First-principles data

- SrCd2F6 in P-31m: PET-MAD-S 1.6+D3(BJ) (machine-learned potential) (remark: without LO-TO splitting) highest phonon wavenumber at q = 0 (without LO–TO splitting) 418 cm^-1
- PSI in No. 12: r2SCAN+D3(BJ) average distance from the P site to its 3 nearest neighbors 2.346 angstrom
- SrMn₂Bi₂ in No. 164, at the lattice parameters of CaMn₂Bi₂: DFT-PBEsol magnetic moment 1.55 μ_B/atom
- LaCuAuGe2 in I-4m2: DFT (r2SCAN) basal-plane ρ_e-ph at 300 K 26.49 micro-ohm cm, phonon-induced electrical resistivity in the c direction at 300 K 27.22 micro-ohm cm, electron-phonon coupling constant λ 0.523, electron mean free path at 300 K 7.901 nm
- CaAl₂S₄ in No. 97: DFT-PBEsol elastic tensor component C33 147.0 GPa, elastic tensor component C44 26.46 GPa, Hill-averaged Poisson ratio 0.254, isotropic aggregate V_P 5.612 km s⁻¹, polycrystalline shear wave velocity 3.223 km s⁻¹, Debye temperature (elastic) 385.2 K
- TiMo3Si2C6 in P3m1: DFT-PBEsol (remark: without LO-TO splitting) highest phonon wavenumber at q = 0 (without LO–TO splitting) 755 cm^-1
- Ta₃In in No. 65: PET-OMat-S (machine-learned potential) formation enthalpy 0.09 eV/atom
- InGa₃P₂As₂ in No. 156, under an applied pressure of 4 GPa: GFN1-xTB (tight binding) lowest zone-centre optic mode frequency (negative when imaginary) 25.79 cm^-1